Q: What does r2SCAN+rVV10 with HSE06's edges give for scheelite hafnium germanate?
A: The electron Schottky barrier at the Al(111) contact from r2SCAN+rVV10 with HSE06 band edges is 1.79 eV and the p-type Schottky barrier height with Al(111) (r2SCAN+rVV10, HSE06 band edges) is 4.46 eV.